First-principles data

[the bands' velocities (r2SCAN, with PBEsol's spin-orbit correction)] ZrTaB4 (space group R-3m): ħω_p (r2SCAN, incl. any SOC correction) = 3.62 eV
[Meep, on r2SCAN with the gap of HSE06] Ba2Sr3Ge2N6 (space group C2/c): WGP extinction ratio at 193 nm = 49.2 dB, 193 nm transmittance as a wire-grid polarizer = 27 %
[MPB, on r2SCAN with the gap of HSE06] Pb4Hf3TiO12 (space group Pm): minimum waveguide pitch (two guides, λ = 532 nm) = 657 nm
[Boltzmann transport at a constant relaxation time (r2SCAN's bands fitted to HSE06's, with spin-orbit coupling)] Li3N (space group Fm-3m), temperature: 600, bands: hse06, doping: 21: thermopower at 600 K for hole doping of 10²¹ cm⁻³ within the constant scattering time approximation = 183 μV/K, hole conductivity effective mass at p = 10²¹ cm⁻³ and 600 K = 1.06 mₑ, complexity factor Nv*K* for p-type doping of 10²¹ carriers/cm³ at 600 K = 7.7, p-type power factor maximised over carrier concentration at 600 K for a 10 fs scattering time = 89.4 μW/(cm K²), best-axis power factor S²σ at optimal hole doping at 600 K for a relaxation time of 10 fs = 89.4 μW/(cm K²), thermoelectric power factor (PF) anisotropy ratio, best/worst axis, with hole doping optimised for the best axis (T = 600 K) = 1.0